r2SCAN predicts that BaScCu8 [P6/mmm, hexagonal] has a heat of formation of -0.01 eV atom⁻¹.

r2SCAN+rVV10 predicts that Ba2CaF6 [P-3, trigonal] has a heat of formation of -4.22 eV atom⁻¹.

r2SCAN+rVV10 gives HgZn2F6 [Pnma, orthorhombic] a heat of formation of -2.29 eV atom⁻¹.

r2SCAN predicts that ErSF [P4/nmm, tetragonal] has a heat of formation of -3.36 eV atom⁻¹.